DFT results

ordered In0.6Al0.4P (R3m, No. 160) / r2SCAN meta-GGA (remark: doubtful: two programs disagree under PBEsol) / c-axis lattice thermal conductivity at 300 K 16.53 W/(m·K)
ordered AgIn0.5Ga0.5Se2 (I-42m, No. 121) / r2SCAN meta-GGA (remark: doubtful) / c-axis lattice thermal conductivity at 300 K 0.817 W/(m·K)
BeGeSb2 (I-42d, No. 122) / r2SCAN meta-GGA (remark: doubtful) / c-axis lattice thermal conductivity at 300 K 37.17 W/(m·K)
InGa4Sb5 (R3m) / r2SCAN meta-GGA (remark: doubtful) / c-axis lattice thermal conductivity at 300 K 12.82 W/(m·K) [expt.: Ga0.8In0.2Sb (alloy, F-43m): thermal conductivity 0.068 W/(cm K), or 6.8 W/(m K) (polycrystal, 300 K)]